Calculated properties

Q: What does LAK on r²SCAN geometries give for an O atom (bonded to 1 Ga and 2 Zn; 3.92 Å from the defect) at an O vacancy (charge +2; the missing O was bonded to 1 In, 1 Ga and 2 Zn; nearest metals Zn at 1.9 Å, Ga at 2.1 Å, Zn at 2.5 Å, In at 3.0 Å and Ga at 3.1 Å) in amorphous InGaZnO4 (remark: such values missed their lab check; a learned potential made the glass)?
A: The ¹⁷O QCC (C_Q) is 5.09 MHz.

Q: What does DFT (r2SCAN) give for an O atom (bonded to 3 In and 1 Ga; 2.70 Å from the defect) at an O vacancy (charge +2; the missing O was bonded to 3 In and 1 Ga; nearest metals In at 2.2 Å, In at 2.4 Å, Ga at 2.6 Å, In at 2.8 Å and In at 3.8 Å) in amorphous indium gallium zinc oxide with an atomic ratio of In:Ga:Zn = 4:1:1 (remark: such values missed their lab check; a learned potential made the glass)?
A: The ¹⁷O QCC (C_Q) is 3.76 MHz and the EFG asymmetry parameter η is 0.67.